Calculated properties

Formula	Space group	System	Functional	Remark	Result
perovskite-type Mn4C	-	uniaxial [001] strain of +3.6%	PBEsol	doubtful	crystal density 7.266 g/cm3; mean nearest-neighbour (NN) spacing 2.022 Å; shortest C nearest-neighbour distance 1.853 Å; distance from C to its farthest first-shell neighbor 1.927 Å; mean transverse strain ε_trans -0.373 %
Ir3Fe	Cmcm	+2% biaxial strain in the (001) plane	PBEsol	-	average DOS within approximately ±0.4 eV of the Fermi level 1.069 states/eV per atom; maximum spin magnetic moment on a single atom 2.414 μ_B; energy relative to the unstrained structure 17.83 meV atom⁻¹; direction-averaged in-plane stress σip (positive for tension) 10.42 GPa
Cu7Rh	Fm-3m, cubic	-	LDA	without LO-TO splitting	highest phonon wavenumber at q = 0 (without LO–TO splitting) 296 1/cm
SnY4La4Ge3N2	Amm2, orthorhombic	-	r²SCAN	-	average DOS within approximately ±0.4 eV of the Fermi level 0.594 states/eV per atom